Calculated properties

cubic silver in Fm$\bar{3}$m, Cd_Ag at the (111) intrinsic stacking fault
functional: r2SCAN (VASP)
relaxation volume at a bulk-like site far from the fault plane: 2.7 Å^3

gaseous Co(C2H4)2⁺, triplet, cation of: bis(ethylene)cobalt
functional: ωB97X-D3(BJ)
Co Hirshfeld charge: 0.42 e
Hirshfeld charge on each ethylene ligand: 0.29 e
Hirshfeld ρ$_{s}$(Co): 2.02
Hirshfeld spin population on each ethylene ligand: -0.01

reaction Ru(dmbd)(CO)3* → Ru(dmbd)(CO)2* + CO* on Ru(0001) precovered with 0.6 dmbd per nm², 1.59 nm² cell, dmbd: 2,3-dimethylbutadiene
functional: harmonic transition-state theory on rev-vdW-DF2
remark: this method missed its lab check on clean surfaces' barriers; may be too fast, as any rise to the separated fragments isn't counted
log₁₀ of the reaction probability per gas-surface collision at 300 °C, without blocking by the layer: 0.0

dissociative ionization of gas-phase FeCl$_{2}$(CO) by electron impact to give FeCl(CO)⁺ + Cl + 2e⁻
functional: ωB97M-V//ωB97X-D3(BJ)
remark: not checked against measurements
thermodynamic threshold (T = 0 K): 11.75 eV